First-principles data

Task: estimate the DFT-r2SCAN result for F in an interstitial site at the commensurate WSi₂(110)/TiN(111) interface, WSi₂ in its tetragonal form and TiN with N termination (solute at its lowest-energy site, one per 0.71 nm², with TiN strained 1.2% and 0.4% to fit a 4:9 surface-cell match at 0.2° rotation) (remark: an idealized interface, with no sites tried inside the TiN).
Answer: shortest F-Si distance from the solute 1.78 Å, shortest F-N distance from the solute 2.39 Å, Bader charge of the F solute -0.97 e and Voronoi volume of the F solute 12.5 Å³